First-principles data

amorphous HfO₂ with 6.7 OH per 100 Å² of surface, reaction O-H* + Y(MeCp)3 → O-Y(MeCp)2* + MeCpH (Y(MeCp)3 = tris(methylcyclopentadienyl)yttrium), 1.19 nm² surface unit cell, gas-phase pressure of 10 Pa / transition-state theory on HSE06-D3(BJ)//r2SCAN+rVV10 (remark: r2SCAN+rVV10 missed its lab check on sticking probabilities; a lower path may exist; one patch of a glass that a learned potential made) / log10(k_−1/s⁻¹) for the reverse step at 250 °C: 9.6 / log10 of the reactive sticking coefficient at 250 °C: 0.0